| Crystal | Space group | System | Method | Remark | Result |
|---|---|---|---|---|---|
| HfWSi | Pnma, No. 62 | molybdenum dopant on a tungsten site (MoW), 25% Mo substitution | vdW-DF3-opt1 | - | density of states within about 0.4 eV of the Fermi level 0.419 states/eV per atom |
| Ca2MnI6 | P-31m, No. 162 | - | HSEsol | - | net magnetic moment 0.56 μB per atom |
| Na6AsPS8 | Pm, No. 6 | - | PET-MAD-S 1.6 (machine-learned potential) | - | formation energy -0.96 eV per atom |
| MnNi14As | P4/mmm, No. 123 | neutral missing nickel atom (VNi) (site 1 of 5), calculated in a cell of 32 atoms | SOGGA11 | - | density of states within about 0.4 eV of the Fermi level 1.468 states/eV per atom; spin polarisation near the Fermi level -27.05 %; largest spin moment on one atom 2.939 μB |
| In2GaP2Sb | Cm, No. 8 | (010) face, d_slab = 4.2 Å | HSE12s | - | ionization potential 5.62 eV |
| MgTi2O4 | I4_1/amd, No. 141 | manganese dopant on a titanium site (MnTi), 1 out of 8 | r²SCAN | - | density of states within about 0.4 eV of the Fermi level 0.262 states/eV per atom; spin polarisation near the Fermi level 63.39 %; net spin moment of the cell 10.85 μB; largest spin moment on one atom 4.303 μB |
| Ta2VN3 | R32, No. 155 | - | optB86b-vdW | - | formation energy -1.36 eV per atom |
| Cs2OsO2F4 | C2/m, No. 12 | (010) face, d_slab = 9.5 Å | HSEsol+SOC | - | calculated smallest direct gap 2.616 eV |
| SnSSe | C2/c, No. 15 | 2D sheet, 2L | rVV10 | - | hole mass (harmonic mean over directions) 1.448 m_e |
| Ag5CuSn2 | Fmm2, No. 42 | zinc dopant on a silver site (ZnAg) (site 2 of 5), 1 out of 20 | r2SCAN+rVV10 | - | density of states within about 0.4 eV of the Fermi level 0.248 states/eV per atom |
| CaAg5F8 | I-4, No. 82 | copper dopant on a silver site (CuAg) (4-fold site), 1 out of 10 | GGA-PBEsol | - | density of states within about 0.4 eV of the Fermi level 0.281 states/eV per atom; largest spin moment on one atom 0.655 μB |
| TiNi2ZnAl4 | I4/mmm, No. 139 | zirconium dopant on a titanium site (ZrTi), 1 out of 4 | HSE | - | density of states within about 0.4 eV of the Fermi level 0.315 states/eV per atom |
| LiZrSe2 | P-3m1, No. 164 | - | HSE | - | calculated band gap 0.00 eV |
| AgCuNiSn | P2_1/m, No. 11 | - | LDA | - | density of states within about 0.2 eV of the Fermi level 0.415 states/eV per atom |
| Ti2IrGe2 | P4/mnc, No. 128 | (100) face, d_slab = 6.4 Å | r²SCAN | - | mean distance to the nearest neighbour 2.555 Å; distance between the film's outermost nuclei 5.516 Å; shortest distance between two atoms 2.525 Å |
| Hf2V2C3N | C2/m | - | r²SCAN | - | density of states within about 0.4 eV of the Fermi level 0.357 states/eV per atom |
| CuAg3 | P6_3/mmc, No. 194 | - | SevenNet-0 (machine-learned potential) | - | energy of mixing from Ag and Cu in the P63/mmc structure 74.47 meV/atom |
| VW5Mo6 | Immm, No. 71 | (001) face, d_slab = 19.9 Å | HISS | - | calculated band gap 0.00 eV |
| Na16Ba6N | Im-3m, No. 229 | neutral missing barium atom (VBa), relative to the pure elements, supercell of 46 atoms | r²SCAN | - | formation energy 0.65 eV |
| A15 V3Ir | - | tungsten dopant on an iridium site (W(Ir)), 1 out of 8 | GGA-PBEsol | - | substitution energy 1.80 eV |
| Al4P3As | Amm2, No. 38 | neutral phosphorus on the aluminum site (PAl) (site 1 of 5), relative to the pure elements, supercell of 32 atoms | r2SCAN+D4 | doubtful: it includes the strain energy of another functional's geometry | formation energy 3.44 eV |
| Pt3Pd3GeSi2 | P3, No. 143 | neutral missing platinum atom (VPt), calculated in a cell of 27 atoms | BEEF-vdW | - | density of states within about 0.4 eV of the Fermi level 0.248 states/eV per atom |
| CdHgO2 | C2/m | - | r²SCAN | - | lattice constant a 6.065 Å; lattice constant b 3.501 Å; lattice constant c 6.583 Å; density 8.605 g/cm³; mean distance to the nearest neighbour 2.075 Å; mean distance from Hg to its 2 nearest neighbours 1.993 Å |
| Fe2Sc4SiGe3 | Cm | - | r²SCAN | - | density 5.162 g/cm³; mean distance to the nearest neighbour 2.552 Å; lattice constant a 6.655 Å; lattice constant b 8.215 Å; lattice constant c 6.652 Å; β of the conventional cell 108.0 ° |
| MnNi5 | - | (10-10) film, about 7 Å thick ({11-20} on the underlying hexagonal axes) | BLYP | - | work function 4.30 eV |
| B2 PdCu | Pm-3m | Pt substituting for Cu, 12.5% Pt | AM05 | - | density of states within about 0.4 eV of the Fermi level 0.820 states/eV per atom |
| Ga4NP2As | Cm, No. 8 | tellurium dopant on a phosphorus site (TeP) (site 2 of 4), 1 out of 12 | mBEEF | doubtful: it includes the strain energy of another functional's geometry | substitution energy 1.47 eV |
| Ba3Ti2MnO9 | P-3m1, No. 164 | neutral missing barium atom (VBa) (site 2 of 2), calculated in a cell of 30 atoms | r²SCAN | - | net spin moment of the cell 4.003 μB; largest spin moment on one atom 2.502 μB |
| KAsF6 | R-3m | (11-20) surface, 11.2 Å film | r2SCAN+D3(BJ)-ATM | - | electron affinity 3.49 eV |
| InGa5N3As3 | P3m1, No. 156 | - | revPBE0 | doubtful | calculated widest gap near the Fermi level 0.485 eV; calculated gap between filled and empty levels 0.485 eV |
| Mg2Ge2SbAs2P | C2 | - | GGA-PBEsol | - | formation energy -0.19 eV per atom |
| TiCo5 | Cmmm, No. 65 | (100) face, d_slab = 5.2 Å | r²SCAN | doubtful | mean distance to the nearest neighbour 2.456 Å; distance between the film's outermost nuclei 3.693 Å; shortest distance between two atoms 2.398 Å |